In3Ga2P4Sb in R3m, (11-20) surface, 6.2 Å film; HSE06 hybrid DFT; VBM depth below vacuum: 5.49 eV
BeCd₃S₄ in I4̄2m, (100) face, 5.6 Å film; HSE06 hybrid DFT; VBM depth below vacuum: 6.31 eV
AgTlI₂ in I4/mcm, (100) face, 12.3 Å film; r²SCAN+SOC; VBM depth below vacuum: 6.02 eV
BeZnS₂, (010)-oriented film, about 7 Å thick ({110} on the underlying cubic axes); HSEsol; VBM depth below vacuum: 7.00 eV
In6PSb5 in C2, (100) surface, 20.4 Å film; DFT (PBEsol); VBM depth below vacuum: 4.56 eV
RbLuO₂ in P6₃/mmc, (112̄0) face, 5.1 Å film; DFT (PBEsol); VBM depth below vacuum: 2.83 eV
orthorhombic AgGaS₂, (010) face, 4.0 Å film; DFT (PBEsol); VBM depth below vacuum: 6.18 eV
BaGeP₂ in I4̄2d, (110) face, 15.2 Å film; HISS; VBM depth below vacuum: 4.37 eV
AsSe₂ in C2/m, free-standing 2D crystal, 3 layers; r²SCAN+D3(BJ); VBM depth below vacuum: 4.86 eV
Ba₂Ti₃Se₈ in C2/m, (110) face, 13.2 Å film; sX-LDA; VBM depth below vacuum: 5.10 eV
orthorhombic ZnGeN₂, (010) face, 6.4 Å film; LAK; VBM depth below vacuum: 6.20 eV
Nb₂Te₃ in P2₁/m, (110) face, 9.5 Å film; r2SCAN meta-GGA; VBM depth below vacuum: 3.87 eV
SrHOI in P6₃mc, (112̄0) face, 8.4 Å film; r²SCAN+D4; VBM depth below vacuum: 6.01 eV
TlCdCrCl6 in P312, (11-20) surface, 9.7 Å film; r2SCAN meta-GGA; VBM depth below vacuum: 7.25 eV
MgZn₂WN₄ in I4̄2m, (100) face, 9.4 Å film; HSE06 hybrid DFT; VBM depth below vacuum: 6.41 eV
Mg₂Cd₃Se₂Te₃ in I4̄m2, (100) face, 6.7 Å film; HSE06 hybrid DFT; VBM depth below vacuum: 6.02 eV